We ran r²SCAN on B2 TiOs and found that its bulk modulus B is 264 GPa, its shear modulus μ is 147 GPa and its modulus of elasticity in tension is 372 GPa. We ran PBEsol, quasi-harmonic to first order on AuAl₈ [Cmmm] and found that its direction-averaged linear CTE at room temperature from PBEsol is 17.6 ×10⁻⁶ K⁻¹, its mean linear CTE (300–1000 K, PBEsol) is 18.7 ×10⁻⁶ K⁻¹, its thermodynamic Gruneisen parameter γth from PBEsol at room temperature is 2.00 and its thermal pressure coefficient αK_T at room temperature (PBEsol) is 4.49 MPa/K.